DFT results

compound; space group; case; functional; remark; anisotropic component (A∥ − A_iso)/2 of the ⁹¹Zr hyperfine tensor [MHz]
monoclinic zirconia; P2₁/c, #14; Al-for-Zr substitution complexed with an Al-for-Zr substitution, charge -1, spin 1/2, about C1 symmetry, nucleus: Zr with 7 O at 2.09 to 2.25 Å, 3.42 Å from the atom with the most spin; DD-PBE0 on HSE06 geometries; "this charge is never the stable one; the isotropic part lacks core polarization"; -0.12
HfZrO4; Pc; Al on Zr's site next to F on O's site, polar orthorhombic phase, Hf and Zr in alternate (001) planes, charge -1, spin 1/2, on the O site with 1 Hf and 2 Zr at a mean 2.11 Å, about C1 symmetry, nucleus: Zr with 6 O at 2.08 to 2.44 Å and 1 F at 2.47 Å, with the most spin; r2SCAN on HSE06 geometries; "hardly checked against measurements for such a metal; the orbital term is left out, and may be large; the isotropic part lacks core polarization; in a test radical the isotropic part was over 25% off the all-electron value"; -10.7
bixbyite indium oxide; -; Zr-for-In substitution complexed with a F interstitial, charge +1, spin 1/2, on the In site with 6 O at a mean 2.19 Å, about C1 symmetry, nucleus: Zr with 6 O at 2.08 to 2.19 Å and 1 F at 2.09 Å, part of the defect, 2.14 Å from the atom with the most spin; r2SCAN on HSE06 geometries; "a lower, rearranged state exists; the isotropic part lacks core polarization; in a test radical the isotropic part was over 25% off the all-electron value"; -0.49
wurtzite aluminum nitride; -; Ti-for-Al substitution complexed with a Zr-for-Al substitution, charge -1, spin 1/2, about Cs symmetry, nucleus: Zr with 5 N at 2.09 to 2.59 Å, part of the defect and with the most spin; r2SCAN on HSE06 geometries; "hardly checked against measurements for such a metal; the ground state is unsure; the orbital term is left out, and may be large; the isotropic part lacks core polarization; in a test radical the isotropic part was over 25% off the all-electron value"; 6.15
zircon-type ZrSiO₄; -; La-for-Zr substitution complexed with an Y-for-Zr substitution, charge 0, spin 1, about C1 symmetry, nucleus: Zr with 8 O at 2.05 to 2.30 Å, 2.12 Å from the atom with the most spin; r2SCAN on HSE06 geometries; "the defect's images may have set the spin's place; the isotropic part lacks core polarization; in a test radical the isotropic part was over 25% off the all-electron value"; 0.23
α-quartz silica; P3₂21, #154; C-for-O substitution complexed with a Zr-for-Si substitution, charge +1, spin 1/2, about C1 symmetry, nucleus: Zr with 5 O at 1.89 to 2.58 Å and 1 C at 2.13 Å, part of the defect, 2.13 Å from the atom with the most spin; DD-PBE0 on HSE06 geometries; "a lower, rearranged state exists; the isotropic part lacks core polarization"; -4.91
alpha-Al2O3; R-3c; Hf on Al's site next to Zr on Al's site, charge +1, spin 1/2, about C3 symmetry, nucleus: Zr with 6 O at 2.02 to 2.18 Å, part of the defect and with the most spin; r2SCAN on HSE06 geometries; "hardly checked against measurements for such a metal; the orbital term is left out, and may be large; the isotropic part lacks core polarization; in a test radical the isotropic part was over 25% off the all-electron value"; -9.49